DFT results

Within DFT-r2SCAN, the (101) facet of Ni2HfSi in #62 is found to have a r2SCAN molecular adsorption energy of H2O of -1.26 eV.
Within DFT-r2SCAN, the (10-10) facet of ZnTi3N2 in #194 is found to have a r2SCAN molecular adsorption energy of H2O of -0.89 eV.
The (001) facet of La4SbTe7 in #115 was studied in DFT-r2SCAN, where its r2SCAN molecular adsorption energy of H2O equals -0.79 eV.
The (0001) facet of Pd12Au6Sn in #148 was studied in DFT-r2SCAN, where its r2SCAN molecular adsorption energy of H2O equals -0.43 eV.
Within DFT-r2SCAN, the (121) facet of Cu3Ag2 in #83 is found to have a r2SCAN molecular adsorption energy of H2O of -0.32 eV.
The (001) surface of Sr4CuGa3 in Pmm2 was studied in DFT-r2SCAN, where its r2SCAN molecular adsorption energy of H2O equals -0.78 eV.
Within DFT-r2SCAN, the (011) facet of TiTaSi in #70 is found to have a r2SCAN molecular adsorption energy of H2O of -1.07 eV.
Within DFT-r2SCAN, the (51-1) facet of Ag8CdAl2 in #12 is found to have a r2SCAN molecular adsorption energy of H2O of -0.35 eV.
The (301) surface of Ag4AuZn4 in I4/mmm was studied in DFT-r2SCAN, where its r2SCAN molecular adsorption energy of H2O equals -0.29 eV.
The (102) facet of stannite-type Cu2HgSnSe4 was studied in DFT-r2SCAN, where its r2SCAN molecular adsorption energy of H2O equals -0.79 eV.
The (010) facet of CrMnB3 in #63 was studied in DFT-r2SCAN, where its r2SCAN molecular adsorption energy of H2O equals -0.49 eV.
Within DFT-r2SCAN, the (0001) facet of Y3Zr2N4 in #164 is found to have a r2SCAN molecular adsorption energy of H2O of -0.84 eV.